Calculated properties

A free-standing 0.75 nm diameter [100] nanowire of Os2Al3 [I4/mmm] (10 atoms per repeat, as Al6Os4) was studied in r2SCAN meta-GGA (remark: magnetic here, unlike the bulk, perhaps spuriously), where its mean relative bond-length change Δd/d_0 on relaxing the ideal bulk-truncated structure equals -1.9 % and its maximum wire width measured from nucleus to nucleus equals 6.5 Å.

Within r2SCAN meta-GGA, a freestanding [21̄1̄0]-oriented nanowire, 0.59 nm in diameter, of NbSi₂ (niobium disilicide) [P6₂22] (9 atoms per repeat, as Nb3Si6) (remark: partly reconstructed from the ideal cut; magnetic here, unlike the bulk, perhaps spuriously) is found to have a mean relative bond-length change Δd/d_0 on relaxing the ideal bulk-truncated structure of -0.7 % and a maximum wire width measured from nucleus to nucleus of 5.4 Å.

A freestanding [100]-oriented nanowire, 0.82 nm in diameter, of PtAl₂ (platinum dialuminide) [Fm3̄m] (18 atoms per repeat, as Al12Pt6) was studied in r2SCAN meta-GGA, where its mean relative bond-length change Δd/d_0 on relaxing the ideal bulk-truncated structure equals -2.3 % and its maximum wire width measured from nucleus to nucleus equals 7.1 Å.

Within DFT (PBEsol), a freestanding [111]-oriented nanowire, 0.47 nm in diameter, of Co (cobalt) [Fm3̄m] (10 atoms per repeat) (remark: partly reconstructed from the ideal cut) is found to have a mean relative bond-length change Δd/d_0 on relaxing the ideal bulk-truncated structure of -3.3 % and a maximum wire width measured from nucleus to nucleus of 3.8 Å.

Within r2SCAN meta-GGA, a freestanding [110]-oriented nanowire, 0.97 nm in diameter, of Al-Hf compound Al₃Hf [I4/mmm] (D022 structure, 24 atoms per repeat, as Al18Hf6) is found to have a mean relative bond-length change Δd/d_0 on relaxing the ideal bulk-truncated structure of -1.6 % and a maximum wire width measured from nucleus to nucleus of 8.1 Å.

A freestanding [110]-oriented nanowire, 0.46 nm in diameter, of Nb₃Al (triniobium aluminide) [Pm3̄n] (7 atoms per repeat, as Al2Nb5) was studied in r2SCAN meta-GGA (remark: magnetic here, unlike the bulk, perhaps spuriously), where its mean relative bond-length change Δd/d_0 on relaxing the ideal bulk-truncated structure equals -6.1 % and its maximum wire width measured from nucleus to nucleus equals 3.9 Å.